First-principles data

According to ωB97X-D3(BJ), the first-order saddle point on the gas-phase ligand-exchange pathway from SiF3CH2CH3 + Zn(C2H5)2 to SiF2(CH2CH3)2 + Zn(C2H5)F (singlet pathway) has a breaking Si–F bond length of 1.67 angstrom, a Mayer bond index of the breaking Si···F bond of 0.94, a breaking Zn–C bond length of 2.03 angstrom, a Mayer bond index of the breaking Zn···C bond of 0.72, a forming Si–C bond length of 2.40 angstrom and a MBO(Si···C) for the bond being formed of 0.38.
At the ωB97X-D3(BJ) level, the product adduct in the gas-phase ligand-exchange reaction of RhF6 with SiCl4 to give RhClF5 and SiCl3F (spin multiplicity 4) shows a r(Si–F) for the bond made in the reaction of 1.57 angstrom and a Mayer bond order for the silicon–fluorine bond established in the course of the reaction of 1.23.
According to ωB97X-D3(BJ), the transition state of the gas-phase protolysis SiF(NH2)3 + NH3 → Si(NH2)4 + HF (singlet path) has a breaking Si–F bond length of 2.31 angstrom, a Mayer bond index of the breaking Si···F bond of 0.30, a breaking H–N bond length of 1.12 angstrom, a Mayer bond index of the breaking H···N bond of 0.71, a forming Si–N bond length of 1.86 angstrom and a MBO(Si···N) for the bond being formed of 0.81.